Formula & Case & Theory & Remark & Binding energy of the Ta 4f7/2 photoemission line (zero at the Fermi level, calibrated using one measured line) [eV] & Ta 4f7/2 binding energy shift relative to the substrate peak [eV] \\
\hline
uncovered (110) face of tantalum & surface Ta atom (bonded to H and 10 Ta, and to O of the adsorbate; 0.1 Å above the adsorbate-free surface's top heavy atom) beside reacted iPrOH (split into C3H7O (on Ta) and H (on Ta)), θ = 0.81 nm⁻² & PBEsol ΔSCF on r2SCAN+rVV10 geometries & other products may be lower & 22.21 & 0.65 \\